First-principles data

According to DFT-r2SCAN, YMn₈Fe₄ [#8] has a ρ of 6.72 g/cm3, a formation energy ΔEcp relative to the most competing phases of 66 meV per atom, an atomisation energy per atom of 3.71 eV per atom and a Fermi-level density of states of 0.72 per eV per atom.
According to DFT-r2SCAN, Li₂BaSiTe₄ [#121] has a ρ of 4.49 g/cm3, a formation energy ΔEcp relative to the most competing phases of -25 meV per atom and an atomisation energy per atom of 3.43 eV per atom.
At the r2SCAN+rVV10 level, SbTe [#164] shows a ρ of 6.39 g/cm3, a formation energy ΔEcp relative to the most competing phases of 2 meV per atom, an atomisation energy per atom of 2.76 eV per atom and a Fermi-level density of states of 0.02 per eV per atom.
At the DFT-r2SCAN level, rhombohedral Bi [R-3m] shows a ρ of 9.43 g/cm3, an atomisation energy per atom of 2.28 eV per atom and a Fermi-level density of states of 0.088 per eV per atom. Experimentally, Bi (R-3m) has a density of 9.8 g/cm³ (A7, 293 K) and a cohesive energy of 207.1 kJ/mol (enthalpy of atomization at 298 K).
According to r2SCAN+rVV10, ordered BeTe₀.₇₅Se₀.₂₅ [#115] has a ρ of 4.92 g/cm3, a formation energy ΔEcp relative to the most competing phases of 28 meV per atom and an atomisation energy per atom of 3.77 eV per atom.
According to DFT-r2SCAN, CoTa₃S₆ [#182] has a ρ of 7.60 g/cm3, a formation energy ΔEcp relative to the most competing phases of -16 meV per atom, an atomisation energy per atom of 5.80 eV per atom and a Fermi-level density of states of 0.32 per eV per atom.
At the DFT-r2SCAN level, zincblende indium phosphide shows a ρ of 4.70 g/cm3, a formation energy ΔEcp relative to the most competing phases of -281 meV per atom and an atomisation energy per atom of 3.27 eV per atom. Experiment gives it a density of 4.78 g/cm³ (single crystal, 298 K) and a cohesive energy of 159 kcal/mol, or 3.45 eV per atom (zincblende).
At the DFT-r2SCAN level, TiSnSb [Fddd] shows a ρ of 7.31 g/cm3, a formation energy ΔEcp relative to the most competing phases of 49 meV per atom, an atomisation energy per atom of 3.83 eV per atom and a Fermi-level density of states of 0.52 per eV per atom.
According to r2SCAN+U, CaVSiO₅ [#14] has a ρ of 3.66 g/cm3 and a formation energy ΔEcp relative to the most competing phases of -7 meV per atom.
At the r2SCAN+rVV10 level, La₈CdSn₅ [#82] shows a ρ of 6.45 g/cm3, a formation energy ΔEcp relative to the most competing phases of 42 meV per atom, an atomisation energy per atom of 4.52 eV per atom and a Fermi-level density of states of 0.66 per eV per atom.
According to DFT-r2SCAN, Sb4Te3Se3 [Cm] has a ρ of 5.85 g/cm3, a formation energy ΔEcp relative to the most competing phases of 7 meV per atom and an atomisation energy per atom of 2.66 eV per atom.
At the DFT-r2SCAN level, Fe2BiO [P21/m] shows a ρ of 7.57 g/cm3, a formation energy ΔEcp relative to the most competing phases of 339 meV per atom, an atomisation energy per atom of 3.99 eV per atom and a Fermi-level density of states of 0.38 per eV per atom.
At the DFT-r2SCAN level, Ta₂CoB₂ [#127] (spin polarisation off) shows a ρ of 13.35 g/cm3, an atomisation energy per atom of 7.24 eV per atom and a Fermi-level density of states of 0.729 per eV per atom.
At the DFT-r2SCAN level, GdGaSn₂ [#63] shows a ρ of 7.56 g/cm3, a formation energy ΔEcp relative to the most competing phases of 118 meV per atom, an atomisation energy per atom of 3.74 eV per atom and a Fermi-level density of states of 0.45 per eV per atom.
At the DFT-r2SCAN level, Y₃GaTe₂ [#12] shows a ρ of 5.72 g/cm3, a formation energy ΔEcp relative to the most competing phases of 13 meV per atom, an atomisation energy per atom of 4.62 eV per atom and a Fermi-level density of states of 0.22 per eV per atom.
According to r2SCAN+rVV10, blödite (Na₂Mg(SO₄)₂·4H₂O) has a ρ of 2.32 g/cm3, a formation energy ΔEcp relative to the most competing phases of -4 meV per atom and an atomisation energy per atom of 4.14 eV per atom. As measured, it has a density of 2.23 g/cm³ (blödite).
At the DFT-r2SCAN level, Ti3V2Si3 [P63/mcm] shows a ρ of 4.79 g/cm3, a formation energy ΔEcp relative to the most competing phases of -33 meV per atom and a Fermi-level density of states of 0.44 per eV per atom.
At the DFT-r2SCAN level, Dy₃AsS₂ [#71] shows a ρ of 7.86 g/cm3, a formation energy ΔEcp relative to the most competing phases of 0 meV per atom and a Fermi-level density of states of 0.36 per eV per atom.
According to r2SCAN+rVV10, ordered In₀.₅Al₀.₅Sb [#115] has a ρ of 5.04 g/cm3, a formation energy ΔEcp relative to the most competing phases of 8 meV per atom and an atomisation energy per atom of 3.21 eV per atom.
According to r2SCAN+rVV10, K4NaCl5 [R-3m] has a ρ of 2.08 g/cm3, a formation energy ΔEcp relative to the most competing phases of 12 meV per atom and an atomisation energy per atom of 3.39 eV per atom.
According to DFT-r2SCAN, HfCuSiAs [#129] has a ρ of 9.03 g/cm3, a formation energy ΔEcp relative to the most competing phases of 12 meV per atom, an atomisation energy per atom of 5.04 eV per atom and a Fermi-level density of states of 0.15 per eV per atom.
According to DFT-r2SCAN, Mg₈Pt₂Sn [#12] has a ρ of 5.30 g/cm3, a formation energy ΔEcp relative to the most competing phases of 40 meV per atom, an atomisation energy per atom of 3.05 eV per atom and a Fermi-level density of states of 0.32 per eV per atom.
According to DFT-r2SCAN, MnRh₄ [#87] has a ρ of 11.29 g/cm3, a formation energy ΔEcp relative to the most competing phases of 13 meV per atom, an atomisation energy per atom of 5.17 eV per atom and a Fermi-level density of states of 1.15 per eV per atom.
According to DFT-r2SCAN, CaAg [#63] has a ρ of 4.58 g/cm3, a formation energy ΔEcp relative to the most competing phases of -31 meV per atom, an atomisation energy per atom of 2.78 eV per atom and a Fermi-level density of states of 0.62 per eV per atom.
According to DFT-r2SCAN, Mn₃Pd₇ [#12] has a ρ of 10.15 g/cm3, a formation energy ΔEcp relative to the most competing phases of 8 meV per atom, an atomisation energy per atom of 4.25 eV per atom and a Fermi-level density of states of 0.52 per eV per atom.
According to DFT-r2SCAN, Mn₂Pd₃CuIn₂ [#160] has a ρ of 9.42 g/cm3, a formation energy ΔEcp relative to the most competing phases of 33 meV per atom, an atomisation energy per atom of 3.86 eV per atom and a Fermi-level density of states of 0.33 per eV per atom.
According to r2SCAN+rVV10, Cs₂RbYBr₆ [#225] has a ρ of 3.65 g/cm3, a formation energy ΔEcp relative to the most competing phases of 55 meV per atom and an atomisation energy per atom of 3.65 eV per atom.
At the DFT-r2SCAN level, Li₄B₂O₅ [#15] shows a ρ of 2.22 g/cm3, a formation energy ΔEcp relative to the most competing phases of 41 meV per atom and an atomisation energy per atom of 5.42 eV per atom.
According to DFT-r2SCAN, Y2Al3Si [P6/mmm] (no spin) has a ρ of 3.74 g/cm3, an atomisation energy per atom of 4.53 eV per atom and a Fermi-level density of states of 0.296 per eV per atom.
At the DFT-r2SCAN level, MnCoAl₂ [#123] shows a ρ of 5.62 g/cm3, a formation energy ΔEcp relative to the most competing phases of 20 meV per atom, an atomisation energy per atom of 4.20 eV per atom and a Fermi-level density of states of 0.33 per eV per atom.
According to DFT-r2SCAN, Zr₆Nb₂O₁₇ [#5] has a ρ of 6.18 g/cm3, a formation energy ΔEcp relative to the most competing phases of 20 meV per atom and an atomisation energy per atom of 7.30 eV per atom.
At the DFT-r2SCAN level, CaZnSi [#194] shows a ρ of 3.51 g/cm3, a formation energy ΔEcp relative to the most competing phases of -53 meV per atom, an atomisation energy per atom of 3.27 eV per atom and a Fermi-level density of states of 0.14 per eV per atom.